Compound	Symmetry	Method	Cell length a [Å]	b-axis length [Å]	Lattice constant c [Å]
Pd4Mg8Ca	C2/m	PBEsol	10.91	9.343	5.631